DFT results

corundum (Al₂O₃), interstitial Ir, spin state with total moment 1 μB for defect charge +2 and 0 μB for defect charge +1 by HISS (remark: such values missed their lab check) → Eem for electron capture at q = +2 (vertical, if radiative) 2.08 eV, vertical excitation energy from the defect level to the CBM, initial charge state +1 6.18 eV, vertical photoluminescence energy for hole capture at charge +1 3.27 eV, vertical optical ionization energy, hole to the valence band, initial charge state +2 7.37 eV
beta-Si3N4 in P63/m, C on N's site, on the N site with 3 Si neighbours at a mean 1.73 Å, net spin 1 μB at charge 0 and 0 μB at charge -1, in a metastable form at charge -1 by DD-r²SCAN (remark: such values missed their lab check) → Eem for electron capture at q = 0 (vertical, if radiative) 2.92 eV, vertical excitation energy from the defect level to the CBM, initial charge state -1 4.69 eV, vertical photoluminescence energy for hole capture at charge -1 2.26 eV, vertical optical ionization energy, hole to the valence band, initial charge state 0 4.03 eV
wurtzite AlN in P6₃mc, no. 186, Al monovacancy next to an Y-on-Al substitution, net magnetization 1 μB (q = -2), 0 μB (q = -3), metastable geometry for q = -2 by HSE06 (remark: such energies were too low in their lab check) → Eem for electron capture at q = -2 (vertical, if radiative) 2.06 eV, vertical excitation energy from the defect level to the CBM, initial charge state -3 3.65 eV, vertical photoluminescence energy for hole capture at charge -3 1.94 eV, vertical optical ionization energy, hole to the valence band, initial charge state -2 3.53 eV
m-HfO₂, Ti-on-Hf substitution, spin state with total moment 0 μB for defect charge 0 and 1 μB for defect charge -1 by HISS (remark: the host also self-traps holes; such values missed their lab check) → vertical photoluminescence energy for hole capture at charge -1 2.80 eV, vertical optical ionization energy, hole to the valence band, initial charge state 0 5.06 eV
wurtzite GaN in P63mc, vacancy of Ga next to interstitial H, net spin 2 μB at charge 0 and 1 μB at charge -1 by r²SCAN (remark: the spin is unsure; such energies were too low in their lab check) → Eem for electron capture at q = 0 (vertical, if radiative) 1.15 eV, vertical excitation energy from the defect level to the CBM, initial charge state -1 1.86 eV, vertical photoluminescence energy for hole capture at charge -1 0.50 eV, vertical optical ionization energy, hole to the valence band, initial charge state 0 1.21 eV
cubic InP in F-43m, no. 216, In monovacancy, net magnetization 1 μB (q = 0), 2 μB (q = -1), metastable geometry for q = 0 by r²SCAN (remark: the same atoms are lower as another defect; may be a broken-symmetry spin state; the spin is unsure; such energies were too low in their lab check) → Eem for electron capture at q = 0 (vertical, if radiative) 0.73 eV, vertical optical ionization energy, hole to the valence band, initial charge state 0 0.30 eV
bixbyite In₂O₃ in Ia-3, no. 206, Cu-on-In substitution, In site with O coordination number 6 and average bond distance 2.19 Å, supercell moment 2 μB for charge 0, 1 μB for charge -1, metastable atomic arrangement for charge 0 by r²SCAN (remark: the host also self-traps holes; such energies were too low in their lab check) → vertical photoluminescence energy for hole capture at charge -1 0.59 eV
α-quartz SiO₂, Pb-on-Si substitution, spin state with total moment 0 μB for defect charge 0 and 1 μB for defect charge -1 by HISS (remark: such values missed their lab check) → Eem for electron capture at q = 0 (vertical, if radiative) 1.89 eV, vertical excitation energy from the defect level to the CBM, initial charge state -1 5.13 eV, vertical photoluminescence energy for hole capture at charge -1 3.85 eV, vertical optical ionization energy, hole to the valence band, initial charge state 0 7.08 eV
diamond cubic Si, In on a lattice site next to Au on a lattice site, spin state with total moment 2 μB for defect charge 0 and 1 μB for defect charge -1 by HISS (remark: the spin is unsure; such values missed their lab check) → Eem for electron capture at q = 0 (vertical, if radiative) 0.46 eV, vertical excitation energy from the defect level to the CBM, initial charge state -1 0.78 eV, vertical photoluminescence energy for hole capture at charge -1 0.64 eV, vertical optical ionization energy, hole to the valence band, initial charge state 0 0.96 eV
CuAu-I ordered GaInAs₂ in P-4m2, no. 115, Tc-on-Ga substitution, spin state with total moment 1 μB for defect charge +1 and 0 μB for defect charge 0 by HISS (remark: such values missed their lab check) → Eem for electron capture at q = +1 (vertical, if radiative) 0.57 eV, vertical excitation energy from the defect level to the CBM, initial charge state 0 0.74 eV, vertical photoluminescence energy for hole capture at charge 0 0.21 eV, vertical optical ionization energy, hole to the valence band, initial charge state +1 0.38 eV
m-ZrO₂, Ru-on-Zr substitution, spin state with total moment 2 μB for defect charge +2 and 3 μB for defect charge +1 by HISS (remark: the spin is unsure; a lower electronic state was found; such values missed their lab check) → Eem for electron capture at q = +2 (vertical, if radiative) 3.82 eV
ZrHfO₄ in Pc, no. 7, Ga-on-Hf substitution, net magnetization 2 μB (q = +1), 1 μB (q = 0), metastable geometry for q = 0 by r²SCAN (remark: the same atoms are lower as another defect; one charge would lose its carrier to a band; such energies were too low in their lab check) → Eem for electron capture at q = +1 (vertical, if radiative) 3.66 eV